We ran r2SCAN+rVV10 on InSb [Pnnm] and found that its volumetric mass density is 5.85 g/cm^3 and its crystal binding energy relative to isolated atoms is 2.86 eV per atom. As measured, InSb (zincblende, F-43m) has a density of 5.8 g/cm³ (300 K) and a cohesive energy of 2.8 eV per atom.
When FeSnSe₂O₆ [P2₁/c] is calculated with r2SCAN+U+rVV10, the volumetric mass density is 5.43 g/cm^3 and the signed distance to the hull of all other phases (positive above) is 89 meV/atom.